Computed values

At the rev-vdW-DF2//r²SCAN+rVV10 level, the removal of one surface atom as CF4(g) on initially bare diamond(100), with symmetric dimers (2×1), after adsorbing 15.8 HF per nm² (A = 1.01 nm² per surface cell) (remark: not checked against measurements; an upper bound; r2SCAN+rVV10's magnetism here may be an artefact) shows a minimum removal energy over the sites sampled, any ligands coming from the surface of 4.98 eV.

According to rev-vdW-DF2//r²SCAN+rVV10, the removal of one surface atom as Rh(g) on Rh(100) surface carrying 10.5 adsorbed hydrogen atoms per nm², with no termination before adsorption (A = 1.15 nm² per surface cell) (remark: not checked against measurements; an upper bound; r2SCAN+rVV10's magnetism here may be an artefact) has a minimum removal energy over the sites sampled, any ligands coming from the surface of 6.83 eV.

According to RPBE//r²SCAN+rVV10, the removal of one surface atom as AlBr(g) on Al(100) surface carrying 0.8 adsorbed bromine atoms per nm², with no termination before adsorption (A = 1.27 nm² per surface cell) (remark: not checked against measurements; an upper bound) has a minimum removal energy over the sites sampled, any ligands coming from the surface of 1.63 eV.

According to RPBE//r²SCAN+rVV10, the removal of one surface atom as Ge(g) on Ge(111):H (1 ML H on the top Ge atoms) after adsorption of 1.6 O per nm² (A = 1.25 nm² per surface cell) (remark: not checked against measurements; an upper bound) has a minimum removal energy over the sites sampled, any ligands coming from the surface of 4.66 eV.

According to HSE06//r²SCAN+rVV10, the removal of one surface atom as H2O(g) on rearranged form of amorphous Ta2O5 with OH, after adsorbing 6.3 HCl per nm² (1.27 nm² cell) (remark: not checked against measurements; a rebuilt layer, which a real surface needn't reach; an upper bound; one patch of a glass that a learned potential made; the starting surface has a lower form) has a minimum removal energy over the sites sampled, any ligands coming from the surface of 0.53 eV.

At the RPBE//r²SCAN+rVV10 level, the removal of one surface atom as Ir(g) on Ir(100) surface carrying 13.6 adsorbed nitrogen atoms per nm², with no termination before adsorption (A = 1.18 nm² per surface cell) (remark: not checked against measurements; a rebuilt layer, which a real surface needn't reach; an upper bound) shows a minimum removal energy over the sites sampled, any ligands coming from the surface of 7.18 eV.

At the HSE06//r²SCAN+rVV10 level, the removal of one surface atom as SiBr4(g) on otherwise clean (10-10) surface of β-Si3N4 at an adsorbed HBr coverage of 6.8 nm⁻² (A = 1.32 nm² per surface cell) (remark: not checked against measurements; a rebuilt layer, which a real surface needn't reach; an upper bound) shows a minimum removal energy over the sites sampled, any ligands coming from the surface of 0.94 eV.

According to r²SCAN+rVV10, the removal of one surface atom as RuCl4(g) on Ru(10-10) surface carrying 6.5 adsorbed chlorine atoms per nm², with no termination before adsorption (A = 0.92 nm² per surface cell) (remark: not checked against measurements; an upper bound; its electronic state is in doubt; r2SCAN+rVV10's magnetism here may be an artefact) has a minimum removal energy over the sites sampled, any ligands coming from the surface of 9.63 eV.

At the RPBE//r²SCAN+rVV10 level, the removal of one surface atom as AlF3(g) on rearranged form of amorphous Al2O3 with F, after replacing 3.6 O per nm² by 2 F each (1.11 nm² cell) (remark: not checked against measurements; a rebuilt layer, which a real surface needn't reach; an upper bound; one patch of a glass that a learned potential made) shows a minimum removal energy over the sites sampled, any ligands coming from the surface of 3.49 eV.

According to HSE06//r²SCAN+rVV10, the removal of one surface atom as CI4(g) on 4H-SiC(0001):H (1 ML H on the top Si layer) after substitution of 9.2 H nm⁻² by I (A = 0.98 nm² per surface cell) (remark: not checked against measurements; a rebuilt layer, which a real surface needn't reach; an upper bound; on the hexagonally stacked one of this polytype's two terraces) has a minimum removal energy over the sites sampled, any ligands coming from the surface of 5.89 eV.

According to RPBE//r²SCAN+rVV10, the removal of one surface atom as SrCl2(g) on initially clean SrO-terminated tetragonal SrTiO3(001) slab with 2.5 HCl per square nanometre adsorbed (A = 1.21 nm² per surface cell) (remark: not checked against measurements; an upper bound) has a minimum removal energy over the sites sampled, any ligands coming from the surface of 2.79 eV.

At the HSE06//r²SCAN+rVV10 level, the removal of one surface atom as GeH4(g) on Si0.5Ge0.5(100) with the buckled-dimer p(2×2) reconstruction, originally bare, with an adsorbed H density of 4.9 atoms nm⁻² (A = 1.23 nm² per surface cell) (remark: not checked against measurements; an upper bound; one random arrangement of the alloy) shows a minimum removal energy over the sites sampled, any ligands coming from the surface of 5.12 eV.